Calculated properties

[HISS] La-Co-Au compound La5CoAu2 in Pbam, (100) face, 13.5 Å film: E_vac − EF = 2.62 eV
[r²SCAN] Ca-Mg-Pd compound Ca2MgPd2 in Immm, (100) face, 8.6 Å film: E_vac − EF = 3.18 eV
[r²SCAN] Sc-Zr compound ScZr7 in Immm, (010) face, 9.8 Å film: E_vac − EF = 3.43 eV
[AM05] Zr-Sn-Bi compound Zr6SnBi2 in P-62m, (10-10) face, 6.7 Å film: E_vac − EF = 3.19 eV
[HSE] Ti4MoN4 in I4/m, (101) surface, 10.7 Å film: E_vac − EF = 2.92 eV
[r²SCAN] (010) WMoSiGe3 surface in Cm, 4.9 Å film: E_vac − EF = 4.78 eV
[LDA] Ni2CuAl in I4/mmm, (100) surface, 5.6 Å film: E_vac − EF = 4.92 eV
[BEEF-vdW] Ti-Au-Zn compound TiAuZn2 in F-43m, (110) face, 11.0 Å film: E_vac − EF = 4.60 eV
[HSE] Zr-Ag compound ZrAg4, film, in (001) orientation,, about 14 Å thick ({110} on the underlying cubic axes): E_vac − EF = 3.38 eV
[GGA-PBEsol] Ti-Rh compound TiRh5 in Cmmm, (100) face, 3.8 Å film: E_vac − EF = 4.84 eV
[PBEsol+SOC] Sc-Fe-Ir-Rh compound ScFeIrRh in F-43m, (110) face, 4.4 Å film: E_vac − EF = 3.95 eV
[PBEsol+SOC] U-Hg compound UHg2 in P6/mmm, (10-10) face, 13.2 Å film: E_vac − EF = 4.56 eV